Simulation summary

## cubic ordered Ge0.5Si0.5O2 in F-43m, no. 216
GGA-PBEsol results
Poisson's ratio (Voigt–Reuss–Hill average): 0.359
polycrystalline longitudinal sound velocity: 8.787 km/s
transverse sound velocity vt of the polycrystalline aggregate: 4.124 km/s
θD from elastic constants: 518.8 K

## rhombohedral ordered Cd0.4Mg0.4Zn0.2Te in R3m, no. 160
r²SCAN results
hole eff. mass (directional harmonic avg.): 0.321 m_0